Q: What does r2SCAN+rVV10 give for the reaction O-AlMe2* + iPrOH → O-AlMe(OiPr)* + CH4 (co-reactant's ligand exchange; following O-H* + AlMe3 → O-AlMe2* + CH4; the grafted Al is bonded to one O and one OH of the surface) on α-cristobalite SiO2(101) with 4.9 single silanols per nm² (1.63 nm² cell)?
A: The TS bond length of the new Al-O bond is 1.89 Å, the TS bond length of the new H-O bond is 1.33 Å, the TS bond length of the new H-C bond is 1.40 Å, the transition-state O-H bond length, shorter of the two bonds broken is 1.10 Å, the interatomic O-H distance at the TS for the longer of two bonds that break is 1.24 Å and the TS bond length of the scissile Al-C bond is 2.08 Å.